Simulation summary

| formula | symmetry | functional | calculated largest eigenvalue gap in the neighborhood of the Fermi level [eV] | calculated HOMO-LUMO gap [eV] | experiment |
|---|---|---|---|---|---|
| SrCu2O2 | Fddd | HSE06 | 3.211 | 3.211 | SrCu2O2 (I41/amd): band gap = 3.2 eV (p-type) |